DFT results

## tetragonal Ir$_{2}$ZrCa [P4/mmm, tetragonal], neutral calcium monovacancy (V$_{\mathrm{Ca}}$), 32-atom cell, chemical potentials of the pure elements
PET-OMat-S (machine-learned potential) results
ΔE$_{f}$: 2.79 eV